First-principles data

[HISS] PtPdTe4 (C2/m), (110) surface, 11.9 Å film: calculated VBM–CBM gap = 0.0 eV
[WC] intermetallic Ti2NiAl3, thin (10-10)-oriented layer, thickness ≈ 9 Å, indices referred to the ordered cell, Si substituted for the outermost Al: calculated VBM–CBM gap = 0.0 eV
[r²SCAN+D3(BJ)] β-tellurium monoiodide, two-dimensional structure, 2 monolayers: calculated VBM–CBM gap = 1.2 eV; vs lab value: bulk TeI (β, C2/m): band gap = 0.78 eV (single crystal, thermal gap from conductivity, electrical conductivity vs temperature)
[DFT-LDA] LiSr2RuO6 (lithium strontium ruthenium oxide) (I4/m, #87), (1 0 0)-oriented surface, t_film = 5.4 Å: calculated VBM–CBM gap = 0.2 eV
[HISS] LaAlF6 (lanthanum aluminum fluoride) (Fm-3m, #225): calculated VBM–CBM gap = 10.4 eV
[HSE06 hybrid DFT] Ti2IrGe2 (titanium iridium germanide) (P4/mnc, #128): calculated VBM–CBM gap = 0.0 eV
[HSE06 hybrid DFT] CrCoP (chromium cobalt phosphide) (Pnma, #62), (0 1 0)-oriented surface, t_film = 3.5 Å: calculated VBM–CBM gap = 0.0 eV
[vdW-DF-cx] (1 0 0) Cd2ZnS2Te surface (Imm2, #44), t_film = 6.2 Å (remark: doubtful: the cells may differ in a second way, such as a distortion that only some of them made, so their differences needn't come from the stated change): calculated VBM–CBM gap = 1.7 eV
[mBJ] InScAl2O6 (indium scandium aluminum oxide) (Cm, #8): calculated VBM–CBM gap = 4.0 eV
[GW (G0W0 from r²SCAN)] (11-20) ordered In0.5Al0.5As surface (P3m1, #156), t_film = 4.1 Å: calculated VBM–CBM gap = 3.3 eV
[HSE06 hybrid DFT] Ba2CoN2 (barium cobalt nitride) (I4/mmm, #139), (0 0 1)-oriented surface, t_film = 12.7 Å (remark: doubtful): calculated VBM–CBM gap = 0.9 eV
[HSE06 hybrid DFT] (1 1 0) intermetallic Zr4Zn3Al surface (P4/mmm, #123), t_film = 6.5 Å: calculated VBM–CBM gap = 0.0 eV
[r2SCAN meta-GGA] Ba3AuAg3, (100) film, about 11 Å thick (on the ordered crystal's own axes), with Zn for the outermost Ag: calculated VBM–CBM gap = 0.0 eV
[rev-vdW-DF2] Au8Ga2Sb (gold gallium antimonide) (C2/m, #12), (1 1 0)-oriented surface, t_film = 7.5 Å: calculated VBM–CBM gap = 0.0 eV
[r2SCAN meta-GGA] (0 1 0) ordered PbSnSe0.5Te1.5 surface (C2/m, #12), t_film = 4.4 Å: calculated VBM–CBM gap = 1.2 eV
[HSEsol] (1 0 0) intermetallic AgCu2Al4 surface (I4mm, #107), t_film = 5.5 Å: calculated VBM–CBM gap = 0.0 eV